First-principles data

Task: estimate the HSE06 on r2SCAN geometries result for an O atom (bonded to 3 In and 1 Ga; 2.79 Å from the defect) at interstitial H (charge -1; as H on metal; nearest metals In at 1.8 Å, Ga at 2.3 Å, In at 2.9 Å, In at 2.9 Å and In at 3.7 Å) in a-InGaZnO (In:Ga:Zn = 10:1:1) (remark: such values missed their lab check; a learned potential made the glass; usually not the lowest form at this charge).
Answer: ¹⁷O quadrupole coupling constant (C_Q) 5.50 MHz

Q: What does r2SCAN meta-GGA give for an O atom (neighbours Ga at 1.86 Å (which has 3 O), In at 2.13 Å (5 O), In at 2.21 Å (5 O); 1.88 Å from the defect) at an O vacancy with one H 3.6 Å away (charge -1; as H on metal; the missing O was bonded to 3 In and 1 Ga; the metals nearest to the vacant site are Ga at 1.3 Å, In at 1.7 Å, In at 2.6 Å, In at 2.6 Å and In at 3.7 Å) in amorphous In-Ga oxide (In:Ga = 3:1) (remark: not checked against measurements; a learned potential made the glass; metals trap two of the electrons, and in HSE06 such forms are almost never as stable as charge +1; without the cell's charged background, about 0.2 eV higher per unit of positive charge; with the core hole its sign may differ)?
A: The initial-state O 1s core-level binding energy shift relative to the O average in the defect-free film is -0.27 eV and the initial-state oxygen 1s core-electron binding energy minus that of the same atom without the defect is -0.78 eV.

Q: What does optB88-vdW//rev-vdW-DF2 give for the surface reaction BH3_ads → BH2_ads + H_ads on Rh(211) with 5.6 × 10¹⁴ cm⁻² of preadsorbed Cl (A = 1.07 nm²) (remark: not checked against measurements)?
A: The ΔE of reaction with adsorbates at infinite separation is -0.34 eV.

Task: estimate the r2SCAN on r2SCAN+rVV10 geometries result for a Br atom (in Br2Si; bonded to Si, and to Ir of the surface) of reacted SiBr4 (split into Br2Si (on Ir and O) and 2 × Br (on Ir)) on (111) surface of iridium with 25% of its fcc hollows occupied by oxygen in a 2×2 superstructure (0.98 nm⁻² coverage) (remark: other products may be lower).
Answer: ground-state Bader charge of Br -0.45 e, Q_Bader of Br (final state, incl. core-hole charge) 0.03 e and Bader electrons gained by the adsorbate upon core-hole creation (overestimates the charge transfer) 0.75